Simulation summary

compound  symmetry  case  theory  remark  result  expt.
monoclinic ordered Si2.5Ge1.5C  C2  -  PW91  -  calculated largest energy gap near the Fermi level 0.636 eV; calculated HOMO-LUMO gap 0.636 eV  -
ThHf2O6  P-31m  N substituting for O, 2.78% N  DFT-r2SCAN  -  calculated largest energy gap near the Fermi level 2.902 eV; calculated HOMO-LUMO gap 1.718 eV  -
wolframite-type ScTaO4  P2/c  V_{Sc}^{×}, 24-atom supercell  DFT-PBEsol  -  calculated largest energy gap near the Fermi level 3.838 eV; calculated HOMO-LUMO gap 0.000 eV  -
trigonal Zn4SSeTe2  P3m1  V_{Te}^{×} (site 1 of 2), 32-atom supercell  HSE06@PBE  -  calculated largest energy gap near the Fermi level 1.377 eV; calculated HOMO-LUMO gap 1.377 eV  -
trigonal ordered In0.5Al0.5N  P3m1  In_{Al}^{×}, 36-atom supercell  DFT-r2SCAN  -  calculated largest energy gap near the Fermi level 1.309 eV; calculated HOMO-LUMO gap 1.309 eV  In0.5Al0.5N (alloy, wurtzite, P63mc): optical gap = 2.56 eV (film, sputtered on sapphire, degenerate n-type 10^20-10^21 cm-3, Burstein-Moss shifted)
rhombohedral B6N5P  R3  -  DFT (LDA)  -  calculated largest energy gap near the Fermi level 3.510 eV; calculated HOMO-LUMO gap 3.510 eV  -
cubic Be4TeO7  F-43m  -  HSE06@PBE  doubtful  calculated largest energy gap near the Fermi level 3.050 eV  -
antifluorite Li2S  -  Cd_{Li}, site fraction 1/32  SCAN  -  calculated largest energy gap near the Fermi level 2.944 eV; calculated HOMO-LUMO gap 0.630 eV  -